Simulation summary

Compound  System  Functional  Remark  ΔBE(Al 2p3/2) vs. the substrate peak [eV]
F/a-Al₂O₃ at 7.2 F atoms nm⁻²  surface Al atom (bonded to 2 F and O, and to F of the adsorbate; level with the adsorbate-free surface's top heavy atom) beside reacted CF2 (split into CF (on Al and O) and F (on Al)), surface concentration Γ = 0.90 nm⁻²  HSE06 ΔSCF on r2SCAN+rVV10 geometries  its lab check passed, but had no case like this; one small patch, and a learned potential made the glass; the surface is metastable, as it has a lower form; other products may be lower  0.14
AlN(0001) surface with three F atoms per four surface Al atoms  surface Al atom (bonded to F and 3 N; 1.7 Å below the adsorbate-free surface's top heavy atom; one of 2 alike) beside reacted HBr (split into Br (on Al) and H (on F)), surface concentration Γ = 1.00 nm⁻²  HSE06 ΔSCF on r2SCAN+rVV10 geometries  its lab check passed, but had no case like this; the slab has an unscreened polarization field; the slab's own field lowers the top's lines by roughly 0.55 eV against the substrate's; other products may be lower  -0.27